With optB88-vdW//rev-vdW-DF2, we obtain for Si2Cl6 adsorbed on Co/Si-terminated CoSi(100) precovered with 20.5 Co per nm² (1.17 nm² cell) (remark: the same calculation in rev-vdW-DF2 missed its lab check on clean surfaces; it may split as it lands; an adsorbed state may be short-lived; it binds differently on the clean surface) a ΔΔE_ads vs. clean surface (positive = weaker binding) of 0.76 eV. Calculations on the intermediate in the aqueous cleavage of the Ti-O bond of Ti(OH)3-OTi(OH)3 (a cluster model of TiO2) by H3PO4 (2 further explicit waters, etchant at 1 mol/L, a path on which the metal first binds the new group; at this point: with the bond whole and a new group other than water on the metal) with B3LYP-D4/C-PCM yield a Ti–O_LG distance (LG: leaving group) of 1.899 Å. Calculations on a freestanding anatase-phase (I41/amd) TiO<sub>2</sub> nanosheet with (101) faces and 6 cation layers (1 Zr (on Ti) per 39 Å² 2×1 cell, clean faces, dopants in the first cation layer) with one-shot HSE06 on r2SCAN+rVV10 orbitals and geometries (remark: not checked against measurements) yield a solution energy (taking up monoclinic ZrO2 and giving off rutile TiO2) of 0.420 eV per Zr. With DFT-r2SCAN, we obtain for the (H<sub>i</sub> + W<sub>Hf</sub>) complex in baddeleyite-type HfO<sub>2</sub> (total magnetic moment 2 μB for q = -1 and 1 μB for q = -2, metastable configuration at q = -2) (remark: one charge would lose its carrier to a band; such values missed their lab check) a ΔE<sub>rel</sub> at q = -1, initial geometry q = -2 of 1.08 eV, a S<sub>HR</sub> in charge state -1, from the geometry of charge state -2 of 36, a ħΩ (charge -1, -1/-2 configuration coordinate) of 24 meV and a ħΩ (charge -2, -1/-2 configuration coordinate) of 22 meV. With rev-vdW-DF2, we obtain for dissociation of adsorbed SiH<sub>3</sub>CH<sub>3</sub> into adsorbed CH<sub>3</sub> and SiH<sub>3</sub> on the Si-terminated (112) surface of tetragonal MoSi<sub>2</sub> carrying 1.8 C<sub>6</sub>H<sub>6</sub> per nm² (supercell area of 1.65 nm²) (remark: this method missed its lab check on clean surfaces' barriers; the clean surface was searched harder than the layer; the clean surface's cell may differ in width) a ΔE<sub>TS</sub> relative to the clean surface (gas-phase reference for both) of 0.27 eV. Calculations on the band of the symmetric C-H stretch of CH3 bonded to N (5 modes per cell) at the reacting site after the step HfCp(NMe2)3 → Hf(C5H5)(NMe2)2* + NMe2* on adsorbate-free Si(100) with tilted dimers in a p(2×2) arrangement (1.2 nm² surface cell) with DFT-PBEsol (remark: the product may have lower forms) yield a harmonic vibrational frequency (intensity-weighted average) of 2869 cm⁻¹. With r2SCAN+rVV10, we obtain for the band of the Si-O stretch of OH bonded to Si (the higher in wavenumber of 2 such; 2 modes per cell) at the reacting site after the step O-H* + SiMe3(NMe2) → O-SiMe2(NMe2)* + CH4 on a-SiO<sub>2</sub> (4.1 OH/nm²) (1.5 nm² surface cell) (remark: not checked against measurements; one small patch, and a learned potential made the glass; noisy force constants; the product may have lower forms) an infrared intensity I<sub>⊥</sub> (per cell, field perpendicular to the surface plane) of 130 km/mol. Calculations on Cl adatom layer on the (100) face of rhodium (supercell area of 1.16 nm²) with rev-vdW-DF2 yield an E<sub>f</sub> per adsorbate at 10.3 nm⁻² (average, referenced to Cl<sub>2</sub>(g)) of -1.79 eV and an E<sub>f</sub> per adsorbate at 13.8 nm⁻² (average, referenced to Cl<sub>2</sub>(g)) of -1.09 eV. With HSE06 on r2SCAN geometries, we obtain for a Ga atom (bonded to 5 O; to 4 O without the defect; 2.47 Å from the defect) at interstitial H (charge -1; as a hydroxyl; nearest metals Ga at 2.5 Å, In at 2.7 Å, Ga at 2.9 Å, In at 2.9 Å and Ga at 3.1 Å) in amorphous In-Ga-Zn oxide (In:Ga:Zn = 2:3:1) (remark: such values missed their lab check; a learned potential made the glass; metals trap two of the electrons, and in HSE06 such forms are almost never as stable as charge +1) a ⁷¹Ga NMR quadrupolar coupling parameter C_Q of 28.6 MHz. With rev-vdW-DF2, we obtain for the reaction SiBr2Cl* → SiBrCl* + Br* on Sc/Si-terminated ScSi(010) (axes c < a < b) (remark: the saddle has no imaginary mode on a rigid slab; the barrier may be too low, as DFT didn't follow the whole path) a r(Si···Br) of the scissile bond in the transition structure of 2.83 Å, a net charge on the adsorbate at the saddle point (Bader partitioning) of -1.18 e and a zero-point energy correction to the forward activation energy of -0.01 eV. With RPBE at r2SCAN's lattice, we obtain for the (v<sub>O</sub> + Al<sub>La</sub>) complex in hexagonal La<sub>2</sub>O<sub>3</sub> (charge -1, at a 4-fold site of O, C1 but nearly Cs symmetry, local vibrational mode: the 2nd highest of 2, mainly a stretch of O-Al) (remark: its lab check passed, but had no case like this; may lie within the host's longitudinal optical band) a harm. freq. of 548 cm⁻¹. Calculations on the aqueous cleavage of the Ga-O bond of Ga(OH)2(H2O)-OIn(OH)2(H2O) (a cluster model of an oxide of In, Ga, Zn or Sn, such as IGZO or ITO) by HF2⁻ (1 M etchant, 3 more waters treated explicitly, bond from the metal to the incoming group forms first) with PBE0-D3(BJ)/SMD//B3LYP-D4 (remark: this method missed its lab check; rough, as its top isn't a saddle; the metal has fewer neighbors than in many solids, so may react far more easily than its film; the metal may hold too few waters; ωB97M-V's barriers on metals are below measured ones; forms with a further bridge, which can be much lower, were left out) yield a Δ‡G at 25 °C (greatest increase from the reactants or any preceding local minimum) of 23.9 kJ/mol and a log10 of the Eyring rate constant per bond (s⁻¹) at 25 °C and 1 M etchant of 8.6. With DFT-r2SCAN, we obtain for the (v<sub>Ga</sub> + Mg<sub>Ga</sub>) complex in GaN (net magnetization 2 μB (q = -2), 1 μB (q = -3)) (remark: the pair isn't bound at some charges; such values missed their lab check) an emission bandwidth at 0 K for hole capture by a center of charge -3 of 0.30 eV. Calculations on wurtzite GaN with Ca on 8.33% of the cation sites and Sn on 8.33% of the cation sites (stress-free, one quasi-random Ga40Ca4Sn4N48 cell, lowest unconstrained path found for polarization reversal in 48 formula units) with DFT-PBEsol (remark: not checked against measurements) yield a ferroelectric switching barrier of 91.7 meV per formula unit. With rev-vdW-DF2, we obtain for HCN(ads) → CH(ads) + N(ads) on RuAl(110) with mixed Al/Ru termination a r(C···N) of the scissile bond in the transition structure of 1.89 Å, an absolute value of the transition-state imaginary frequency, frozen slab of 452 cm⁻¹, a net charge on the adsorbate at the saddle point (Bader partitioning) of -1.87 e and a zero-point energy correction to the forward activation energy of -0.07 eV. Calculations on a (1 1 1)-oriented PbTe surface (space group Fm-3m) (18.9 Å slab model cleaved along a stepped path, 4.62 Å by 8.00 Å cell, Te atom 1.40 Å deeper than the atom nearest the vacuum) with DFT-r2SCAN (remark: may depend on the slab's thickness) yield a Bader charge of -0.70 e and a nearest Te–Pb separation of 3.065 Å.